First-principles data

According to ωB97X-D3(BJ), gas-phase abstraction from Ta(CH3)3Cl2 by atomic fluorine to form Ta(CH2)(CH3)2Cl2 and HF has a ΔSr(T = 298 K, P = 1 bar) of 31.8 J/(mol K) and a ZPE contribution to the enthalpy of reaction of -10.1 kJ/mol.
At the ωB97X-D3(BJ) level, the gas-phase reaction of WOCl4 with CH3CH(CH3)OH giving WO(CH3CH(CH3)O)Cl3 and HCl shows a ΔSr(T = 298 K, P = 1 bar) of -25.5 J/(mol K) and a ZPE contribution to the enthalpy of reaction of -9.9 kJ/mol.
According to ωB97X-D3(BJ), the gas-phase protolysis RuF5 + HBr → RuBrF4 + HF has a ΔSr(T = 298 K, P = 1 bar) of -4.9 J/(mol K) and a ZPE contribution to the enthalpy of reaction of 4.7 kJ/mol.
According to ωB97X-D3(BJ), the gas-phase addition reaction of VOCl3 with SiH2Cl2 giving V(SiH2ClO)Cl4 has a ΔSr(T = 298 K, P = 1 bar) of -159.9 J/(mol K) and a ZPE contribution to the enthalpy of reaction of 3.0 kJ/mol.
According to ωB97X-D3(BJ), the gas-phase insertion W(CH3)6 + SiF2 → W(SiF2CH3)(CH3)5 has a ΔSr(T = 298 K, P = 1 bar) of -168.9 J/(mol K) and a ZPE contribution to the enthalpy of reaction of 7.8 kJ/mol.
At the ωB97X-D3(BJ) level, the metathesis reaction TaH2F3 + AlH3 → TaH3F2 + AlH2F in the gas phase shows a ΔSr(T = 298 K, P = 1 bar) of 14.7 J/(mol K) and a ZPE contribution to the enthalpy of reaction of 2.9 kJ/mol.
At the ωB97X-D3(BJ) level, the gas-phase reaction MoH2Cp2 + Si(OCH3)(OSiH3)3 → MoH(OSi(OSiH3)3)Cp2 + CH4 (second reactant: a molecular model of a methoxy group; surface modeled: silica) shows a ΔSr(T = 298 K, P = 1 bar) of -77.8 J/(mol K) and a ZPE contribution to the enthalpy of reaction of 2.1 kJ/mol.
At the ωB97X-D3(BJ) level, gas-phase silyl group transfer between RhCl(PF3)2 and SiH2Cl2 producing Rh(SiHCl2)(PF3)2 and HCl (remark: an atom bridges the metal and another atom in the product) shows a ΔSr(T = 298 K, P = 1 bar) of -19.6 J/(mol K) and a ZPE contribution to the enthalpy of reaction of -7.1 kJ/mol.
At the ωB97X-D3(BJ) level, the vapor-phase conversion of RhH(PF3)3 and N2O to RhH(O)(PF3)3 and N2 via oxygen transfer (remark: a species has a lower, rearranged form; a species is a high-lying triplet, not what would really form) shows a ΔSr(T = 298 K, P = 1 bar) of 9.0 J/(mol K) and a ZPE contribution to the enthalpy of reaction of -9.8 kJ/mol.
According to ωB97X-D3(BJ), the abstraction NbI5(g) + SiCl3(g) → NbI4(g) + SiCl3I(g) has a ΔSr(T = 298 K, P = 1 bar) of -6.3 J/(mol K) and a ZPE contribution to the enthalpy of reaction of 2.3 kJ/mol.
At the ωB97X-D3(BJ) level, the metathesis reaction TaH2F3 + BH3 → TaH3F2 + BH2F in the gas phase shows a ΔSr(T = 298 K, P = 1 bar) of 15.3 J/(mol K) and a ZPE contribution to the enthalpy of reaction of 1.5 kJ/mol.
According to ωB97X-D3(BJ), the gas-phase protolysis Rh(hfac)(CO)2 + (CH3)3CNH2 → Rh((CH3)3CNH)(CO)2 + Hhfac (Hhfac: hexafluoroacetylacetone (enol), hfac: hexafluoroacetylacetonate) has a ΔSr(T = 298 K, P = 1 bar) of 28.8 J/(mol K) and a ZPE contribution to the enthalpy of reaction of -2.0 kJ/mol.
At the ωB97X-D3(BJ) level, the gas-phase abstraction by H from Nb(N(CH3)2)5, giving Nb(CH3NCH2)(N(CH3)2)4 + H2 shows a ΔSr(T = 298 K, P = 1 bar) of 48.7 J/(mol K) and a ZPE contribution to the enthalpy of reaction of -9.7 kJ/mol.
According to ωB97X-D3(BJ), the gas-phase ligand-exchange reaction Ti(CH3CH(CH3)O)4 + Si2H6 → TiH(CH3CH(CH3)O)3 + CH3CH(CH3)OSiH2SiH3 has a ΔSr(T = 298 K, P = 1 bar) of 32.4 J/(mol K) and a ZPE contribution to the enthalpy of reaction of 0.8 kJ/mol.